First-principles data

Crystal & Case & Functional & Remark & Log10 of the uptake rate on Cu(111) over that on SiOCH (250 °C) \\
\hline
bare Cu(111) vs. methylated a-SiO$_2$ as a SiOCH model (2.8 nm⁻² Si-CH$_3$, 1.4 nm⁻² OH) & initial uptake of bis(ethylcyclopentadienyl)ruthenium after the inhibitor butanethiol (100 Pa; a layer with a one-molecule gap in each cell wherever it stays), precursor partial pressure 10 Pa & transition-state theory on r2SCAN+rVV10 (no better than guessing on published processes) & this method missed its lab check on sticking probabilities; first steps on ideal surfaces, not a film's selectivity; one patch of a glass that a learned potential made; the slab may have a lower form; this approach missed its lab check on selectivity; uptake on Cu(111) may be too high; uptake on SiOCH may be too high & -0.7 \\